First-principles data

* Al3Th in P6_3/mmc, #194: DFT-r2SCAN unscreened plasma energy of free electrons 4.54 eV, least unscreened plasma energy over polarisations 4.21 eV, lowest plasmon 14.47 eV, plasmonic quality −ε1/ε2 at 633 nm 0.21, sunlight absorbed by an opaque piece 34 %, daylight through a 10 nm film 14 %
* RhCaGeSi2 in I4mm, #107: DFT-r2SCAN elastic constant (C11) 118 GPa, elastic constant (C12) 96.8 GPa, elastic constant (C13) 84.7 GPa, elastic constant (C33) 178 GPa, elastic constant (C44) 42.0 GPa, elastic constant (C66) 41.7 GPa
* OsNF3 in Cmcm: r²SCAN+rVV10 calculated least direct gap 0.12 eV, calculated band gap with spin-orbit coupling 0.00 eV
* Au2AgFrS2 in C2/m, #12: r²SCAN+rVV10 field gradient Vzz (Fr) 13.6 ×10²¹ V/m², field gradient's asymmetry (Fr) 0.90, field gradient Vzz (Ag) -19.5 ×10²¹ V/m², field gradient's asymmetry (Ag) 0.13, field gradient Vzz (S) -4.52 ×10²¹ V/m², field gradient's asymmetry (S) 0.22
* TiS2 in P6_3/mmc, #194: DFT-HSE06 calculated band gap 0.6 eV [experiment: TiS2 (CdI2 type, P-3m1): band gap = 0.3 eV (single crystal)]
* GaAu6Ca in P4/mmm, #123: DFT-r2SCAN formation energy -0.3 eV per atom
* LiTlNpF6 in P-31c: r²SCAN+U field gradient Vzz (F) 2.60 ×10²¹ V/m², field gradient's asymmetry (F) 0.75
* Fe2NiGaN in P4/mmm: DFT-r2SCAN net magnetic moment 0.0 μB per atom
* Ir2Zr3Y2 in C2/m, #12: DFT-r2SCAN unscreened plasma energy of free electrons 3.11 eV, least unscreened plasma energy over polarisations 2.44 eV, lowest plasmon 13.74 eV, plasmonic quality −ε1/ε2 at 633 nm 0.00, sunlight absorbed by an opaque piece 42 %, daylight through a 10 nm film 26 %
* Ag5Mg5La2 in Pmmm, #47: DFT-r2SCAN nearest neighbours (Mg–Ag) 2.78 Å, nearest neighbours (La–Ag) 3.29 Å
* Rh2Zr2Mg in Immm, #71: DFT-r2SCAN mean Bader basin volume (Mg) 6.0 Å³, mean Bader basin volume (Zr) 15.8 Å³, mean Bader basin volume (Rh) 27.1 Å³
* InFe4BaO7 in P2_1, #4: r²SCAN+U field gradient Vzz (Ba) -5.50 ×10²¹ V/m², field gradient's asymmetry (Ba) 0.65, quadrupole coupling size (Ba) 31.4 MHz, highest NQR line (Ba) 16.8 MHz, field gradient Vzz (In) 2.77 ×10²¹ V/m², field gradient's asymmetry (In) 0.32
* Ag6NiMg5 in Immm, #71: DFT-r2SCAN states at the Fermi level per eV per atom of its element (Ni 3d) 1.09, states at the Fermi level per eV per atom of its element (Ag 4d) 0.037
* BiGa2Sc5 in I4/mcm, #140: DFT-r2SCAN states at the Fermi level per eV per atom of its element (Sc 3d) 1.16, states at the Fermi level per eV per atom of its element (Ga 4s) 0.009, states at the Fermi level per eV per atom of its element (Ga 4p) 0.18, states at the Fermi level per eV per atom of its element (Bi 6s) 0.004, states at the Fermi level per eV per atom of its element (Bi 6p) 0.042
* NiSc4Ge8 in Pmm2, #25: DFT-r2SCAN states at the Fermi level per eV per atom of its element (Sc 3d) 0.39, states at the Fermi level per eV per atom of its element (Ni 3d) 0.29, states at the Fermi level per eV per atom of its element (Ge 4s) 0.024, states at the Fermi level per eV per atom of its element (Ge 4p) 0.18
* In3RhMg2 in Pmma, #51: DFT-r2SCAN shear modulus 20.8 GPa, Young's modulus 55.9 GPa, Poisson ratio 0.35, density 6.52 g/cm³, hydrostatic bulk modulus 55.2 GPa, universal anisotropy index 3.4